At the PBE0-D3(BJ)//ωB97X-D3(BJ) level, the gas-phase dissociation W(CO)3(NH3) → W(CO)2(NH3) + CO (remark: not checked against measurements) shows a ΔE_diss(0 K) of 3.11 eV.

At the PBE0-D3(BJ)//ωB97X-D3(BJ) level, cleavage of the GaCl₃–NH₃ bond in gas-phase GaCl₃(NH₃) (remark: not checked against measurements) shows a ΔE_diss(0 K) of 1.31 eV.

At the PBE0-D3(BJ)//ωB97X-D3(BJ) level, the gas-phase dissociation SnH(NMe2) → Sn(NMe2) + H (remark: not checked against measurements) shows a ΔE_diss(0 K) of 2.61 eV.

According to B2GP-PLYP-D3(BJ)//ωB97X-D3(BJ), cleavage of the GeBr–Cl bond in gas-phase GeClBr (remark: not checked against measurements) has a ΔE_diss(0 K) of 3.99 eV.

At the B2GP-PLYP-D3(BJ)//ωB97X-D3(BJ) level, the gas-phase dissociation Si(OH)(OEt) → Si(OEt) + OH (remark: not checked against measurements) shows a ΔE_diss(0 K) of 5.27 eV.

According to r2SCAN-D4//ωB97X-D3(BJ), cleavage of the Al(GeH₃)Cl–Cl bond in gas-phase Al(GeH₃)Cl₂ (remark: not checked against measurements) has a ΔE_diss(0 K) of 4.90 eV.

According to B2GP-PLYP-D3(BJ)//ωB97X-D3(BJ), the gas-phase dissociation SnCl3(NHMe) → SnCl2(NHMe) + Cl (remark: not checked against measurements) has a ΔE_diss(0 K) of 3.47 eV.

At the B2GP-PLYP-D3(BJ)//ωB97X-D3(BJ) level, cleavage of the SiF₂(OH)–F bond in gas-phase SiF₃(OH) (remark: not checked against measurements) shows a ΔE_diss(0 K) of 6.97 eV.

According to PBE0-D3(BJ)//ωB97X-D3(BJ), the gas-phase dissociation triazole → C2H2N3 (SMILES C1=NC=N[N]1) + H (parent molecule: 1,2,4-triazole) (remark: not checked against measurements) has a ΔE_diss(0 K) of 4.61 eV.

At the CCSD(T)//ωB97X-D3(BJ) level, the gas-phase dissociation SeMe(SiH3) → SeMe + SiH3 (remark: not checked against measurements) shows a ΔE_diss(0 K) of 3.10 eV.

At the r2SCAN-D4//ωB97X-D3(BJ) level, the gas-phase dissociation NbCl4(SMe) → NbCl4 + SMe (remark: not checked against measurements) shows a ΔE_diss(0 K) of 2.21 eV.

At the B2GP-PLYP-D3(BJ)//ωB97X-D3(BJ) level, the gas-phase dissociation NMe2Pr → (CH3)2NCH2CH2 + CH3 (parent molecule: N,N-dimethylpropylamine) (remark: not checked against measurements) shows a ΔE_diss(0 K) of 3.67 eV.

At the CCSD(T)//ωB97X-D3(BJ) level, the gas-phase dissociation SnHMe3 → SnHMe2 + CH3 (remark: not checked against measurements) shows a ΔE_diss(0 K) of 2.98 eV.

At the r2SCAN-D4//ωB97X-D3(BJ) level, the gas-phase dissociation C5Me5 → C9H12 (SMILES CC1=C(C)C(C)=C(C)[C]1) + CH3 (parent molecule: pentamethylcyclopentadienyl radical) (remark: not checked against measurements) shows a ΔE_diss(0 K) of 4.19 eV.

According to ωB97M-V//ωB97X-D3(BJ), the gas-phase dissociation Ru(allyl)(CO)2 → Ru(CO)2 + allyl (remark: not checked against measurements) has a ΔE_diss(0 K) of 3.22 eV.

At the ωB97M-V//ωB97X-D3(BJ) level, the gas-phase dissociation ZrMeCl3 → ZrMeCl2 + Cl (remark: not checked against measurements) shows a ΔE_diss(0 K) of 5.10 eV.

According to r2SCAN-D4//ωB97X-D3(BJ), the gas-phase dissociation In(CH2Ph)Cl2 → InCl2 + CH2Ph (remark: not checked against measurements) has a ΔE_diss(0 K) of 1.87 eV.

According to CCSD(T)//ωB97X-D3(BJ), the gas-phase dissociation AlBrI → AlBr + I (remark: not checked against measurements) has a ΔE_diss(0 K) of 1.51 eV.

At the B2GP-PLYP-D3(BJ)//ωB97X-D3(BJ) level, the gas-phase dissociation tBuI → tBu + I (parent molecule: tert-butyl iodide) (remark: not checked against measurements) shows a ΔE_diss(0 K) of 2.26 eV.

At the PBE0-D3(BJ)//ωB97X-D3(BJ) level, the gas-phase dissociation ScH(vinyl)2 → Sc(vinyl)2 + H (remark: not checked against measurements) shows a ΔE_diss(0 K) of 3.04 eV.

According to B2GP-PLYP-D3(BJ)//ωB97X-D3(BJ), the gas-phase dissociation AlBr3(OMe2) → AlBr3 + Me2O (remark: not checked against measurements) has a ΔE_diss(0 K) of 1.38 eV.

According to PBE0-D3(BJ)//ωB97X-D3(BJ), the gas-phase dissociation SnH3(iPr) → SnH2(iPr) + H (remark: not checked against measurements) has a ΔE_diss(0 K) of 3.09 eV.

According to PBE0-D3(BJ)//ωB97X-D3(BJ), the gas-phase dissociation SbH2(SiMe3) → SbH(SiMe3) + H (remark: not checked against measurements) has a ΔE_diss(0 K) of 2.70 eV.

At the r2SCAN-D4//ωB97X-D3(BJ) level, the gas-phase dissociation V(vinyl)Cl3 → V(vinyl)Cl2 + Cl (remark: not checked against measurements) shows a ΔE_diss(0 K) of 3.57 eV.

According to PBE0-D3(BJ)//ωB97X-D3(BJ), cleavage of the GeF₂–NH₂ bond in gas-phase GeF₂(NH₂) (remark: not checked against measurements) has a ΔE_diss(0 K) of 1.41 eV.

At the CCSD(T)//ωB97X-D3(BJ) level, the gas-phase dissociation AuMe(PH3) → Au(PH3) + CH3 (remark: not checked against measurements) shows a ΔE_diss(0 K) of 3.22 eV.

At the CCSD(T)//ωB97X-D3(BJ) level, cleavage of the SnF₂–NH₂ bond in gas-phase SnF₂(NH₂) (remark: not checked against measurements) shows a ΔE_diss(0 K) of 1.01 eV.

At the B2GP-PLYP-D3(BJ)//ωB97X-D3(BJ) level, the gas-phase dissociation Co(SiH3)(CO) → Co(SiH3) + CO (remark: not checked against measurements) shows a ΔE_diss(0 K) of 1.40 eV.

According to PBE0-D3(BJ)//ωB97X-D3(BJ), the gas-phase dissociation HfF2(NMe2) → HfF(NMe2) + F (remark: not checked against measurements) has a ΔE_diss(0 K) of 6.79 eV.

At the B2GP-PLYP-D3(BJ)//ωB97X-D3(BJ) level, the gas-phase dissociation MoCp2Br2 → MoCp2Br + Br (remark: not checked against measurements) shows a ΔE_diss(0 K) of 2.62 eV.

At the ωB97M-V//ωB97X-D3(BJ) level, the gas-phase dissociation InBr3(C2H4) → InBr2(C2H4) + Br (remark: not checked against measurements) shows a ΔE_diss(0 K) of 3.28 eV.

According to r2SCAN-D4//ωB97X-D3(BJ), the gas-phase dissociation SiMe2(OMe)2 → SiMe(OMe)2 + CH3 (remark: not checked against measurements) has a ΔE_diss(0 K) of 3.75 eV.